Computed values

With PET-OMat-S (machine-learned potential), we obtain for CaZn3Ge (I4mm) a Hill shear modulus of 34.67 GPa, a Hill Young's modulus E_H of 86.57 GPa, a Poisson's ratio from the Hill-averaged bulk and shear moduli of 0.248, a longitudinal sound speed in the polycrystalline material of 4.397 km/s, an isotropic aggregate V_S of 2.544 km/s and a Debye temperature (elastic) of 314.2 K.
With PET-OMAD-S (machine-learned potential), we obtain for Hg₅CdSe₃Te₃ (No. 156) a Hill shear modulus of 12.56 GPa, a Hill Young's modulus E_H of 34.44 GPa, a stiffness matrix element C11 of 61.68 GPa, a stiffness matrix element C12 of 39.04 GPa, a stiffness matrix element C13 of 30.82 GPa and a stiffness matrix element C33 of 74.60 GPa.
With PET-OMat-S (machine-learned potential), we obtain for the tantalum nickel phosphide TaNiP (No. 187) a Hill shear modulus of 113.8 GPa, a Hill Young's modulus E_H of 294.2 GPa, a stiffness matrix element C11 of 394.1 GPa, a stiffness matrix element C12 of 213.4 GPa, a stiffness matrix element C13 of 145.3 GPa and a stiffness matrix element C33 of 346.5 GPa.
With PET-MAD-S 1.6 (machine-learned potential), we obtain for GaAlNb₃Ta₅Ge₂ (No. 1) a Hill shear modulus of 97.20 GPa, a Hill Young's modulus E_H of 246.0 GPa, a highest Γ-point phonon frequency of the simulation cell of 410.8 1/cm, an excess enthalpy over a mechanical mixture of P422 Ta₈AlGaGe₂ and P422 Nb₈AlGaGe₂ of 0.377 meV atom⁻¹, a Poisson's ratio from the Hill-averaged bulk and shear moduli of 0.266 and a longitudinal sound speed in the polycrystalline material of 5.100 km/s.
With DFT (LDA), we obtain for zinc selenide a Hill shear modulus of 30.85 GPa, a Hill Young's modulus E_H of 80.94 GPa, a total energy per atom referenced to the wurtzite (B4) structure of -5.10 meV atom⁻¹, a Poisson's ratio from the Hill-averaged bulk and shear moduli of 0.312 and a longitudinal sound speed in the polycrystalline material of 4.522 km/s. Experiment gives ZnSe (F-43m) a shear modulus of 29.1 GPa, a Young's modulus of 67 GPa (polycrystal, standard CVD), a Poisson's ratio of 0.28 (sphalerite, CVD material) and a longitudinal speed of sound of 4.37 km/s.
With GFN1-xTB (tight binding), we obtain for GaAl2As3 (C2221) a Hill shear modulus of 28.62 GPa, a Hill Young's modulus E_H of 74.57 GPa, a Poisson's ratio from the Hill-averaged bulk and shear moduli of 0.303, a Vickers hardness H_V from an empirical formula of 4.321 GPa, a longitudinal sound speed in the polycrystalline material of 4.852 km/s and an isotropic aggregate V_S of 2.580 km/s.
Calculations on Zr₂BTe (No. 194) with PET-MAD-S 1.6 (machine-learned potential) yield a Hill shear modulus of 84.76 GPa, a Hill Young's modulus E_H of 203.7 GPa, a stiffness matrix element C11 of 206.0 GPa, a stiffness matrix element C12 of 50.87 GPa, a stiffness matrix element C13 of 71.78 GPa and a stiffness matrix element C33 of 228.7 GPa.
With PET-OMat-S (machine-learned potential), we obtain for Zr2PdSi2 (P4/mbm) a Hill shear modulus of 78.57 GPa, a Hill Young's modulus E_H of 199.0 GPa, a stiffness matrix element C11 of 222.2 GPa, a stiffness matrix element C12 of 72.80 GPa, a stiffness matrix element C13 of 121.2 GPa and a stiffness matrix element C33 of 205.8 GPa.